First-principles data

We ran r²SCAN on a (010) slab of Ga₅PAs₂Sb₂ (Cm, monoclinic) (4.1 Å thick film) and found that its ionization potential is 5.36 eV.
We ran MACE-MPA-0 (machine-learned potential) on a (110) slab of LaZnAl (C2/m, monoclinic) (7.9 Å thick film) and found that its surface energy γ is 1.13 J/m2.
We ran GGA-PBEsol on Sc3ZnAl3Ge2 (P-62m) and found that its heat of formation is -0.62 eV per atom.
When the (11-20) surface of SrPdP (P-6m2) (6.1 Å film) is calculated with MS-PBEl, the electron work function is 3.07 eV.
When a neutral Ir-site vacancy in BaIr (R-3m, rhombohedral) (Ba-rich limit, 28-atom supercell) is calculated with r2SCAN+rVV10 (remark: doubtful: it includes the strain energy of another functional's geometry), the E_f is 0.94 eV.
When a (010) slab of Zr₂Ta₃Si₄ (P2₁/c, monoclinic) (10.2 Å thick film) is calculated with GGA-PBEsol, the surface energy γ is 2.77 J/m2.
When a (100) slab of LaCoN₃ (P-1, triclinic) (4.0 Å thick film) is calculated with SevenNet-0 (machine-learned potential), the surface energy γ is 0.37 J/m2.
When an As dopant on a Ge site in a sheet of GeSbTe₃ (14.3% As doping) is calculated with HISS, the mean density of states in a window of roughly ±0.4 eV centred on EF is 0.409 states/eV per atom.